When V(In)^{×} in ordered In0.2Al0.8N (Imm2) (supercell of 50 atoms) is calculated with DD-r²SCANH, the theoretical gap between filled and empty levels is 2.144 eV, the net spin moment of the cell is 3 μB and the largest spin moment on one atom is 0.666 μB.

We ran hybrid DFT (HSE06) on a neutral O interstitial in In5AlPSb5 (P1) (36-atom cell, from the pure elements) (remark: doubtful: it includes the strain energy of another functional's geometry) and found that its formation energy is -2.13 eV.

We ran r²SCAN+SOC on Sc5Ru4Au (101) (P4/mmm) (9.4 Å thick film) and found that its work function is 3.39 eV.

We ran PET-OMat-S (machine-learned potential) on CoAl2 (Fm-3m) and found that its volume is 15.1 Å³ per atom.

When ordered AgTe0.5S1.5 (010) (Cc) (5.7 Å thick film) is calculated with PBEsol+D3, the theoretical band gap is 1.52 eV.

We ran HISS on InVSe2 (11-20) (P-6m2) (8.2 Å thick film) and found that its density of states within about 0.2 eV of the Fermi level is 0.268 states/eV per atom.

When Ti(Cu)^{×} in TiCo4Cu (F-43m) (24-atom host supercell, chemical potentials taken from the elemental phases) is calculated with DFT (PBEsol), the formation energy is -1.50 eV.

We ran DFT (LDA) on a sheet of Al2Se3 (P3m1) (3 layers) and found that its cleavage energy is 0.38 J/m².

When TiTaPtAl3 (110) (Amm2) (8.2 Å thick film) is calculated with HISS (remark: doubtful: it includes the strain energy of another functional's geometry), the surface energy is 2.33 J/m².

We ran optB88-vdW on Lu2ZrTiO7 (Imma) (remark: doubtful: it includes the strain energy of another functional's geometry) and found that its energy of mixing from Lu2Ti2O7 and Lu2Zr2O7 in the Fd-3m structure is 1.874 meV/atom.

We ran hybrid DFT (HSE06) on BaBF5 (100) (Pmn2_1) (7.4 Å thick film) and found that its surface energy is 0.35 J/m².

When Li(Cu) in Pd2CuIn (P4/mmm) (sublattice concentration 1/8) is calculated with hybrid DFT (HSE06), the density of states within about 0.4 eV of the Fermi level is 0.205 states/eV per atom.

When Sc2GaF9 (P-3m1) is calculated with DFT (LDA), the shear modulus (Hill average) is 44.31 GPa, the Young's modulus (Hill average) is 118.1 GPa, the highest zone-centre vibration of the computed cell is 707.7 cm⁻¹, the Poisson's ratio (Hill average) is 0.333, the longitudinal speed of sound in a polycrystal is 7.534 km/s and the transverse speed of sound in a polycrystal is 3.774 km/s.

When Si(Al) in TiNbMoAl (P4mm) (sublattice concentration 1/8) is calculated with hybrid DFT (HSE06), the substitution energy is -0.38 eV.

When Bi(Te) in Pt3TeSSe4 (P3m1) (sublattice concentration 1/4) is calculated with r²SCAN+D3(BJ), the density of states within about 0.4 eV of the Fermi level is 0.215 states/eV per atom.

We ran DFT (PBEsol) on Ti4Mn16Al3Ga (P-43m) and found that its volume is 11.9 Å³ per atom.